{"formula": "tetragonal ZnAuZr₂", "sg": "I4/mmm", "case": "neutral zirconium interstitial, 32-site supercell, all Δμ = 0 relative to the elemental phases", "xc": "HSE", "remark": "doubtful: it includes the strain energy of another functional's geometry", "E_form [eV]": 2.41}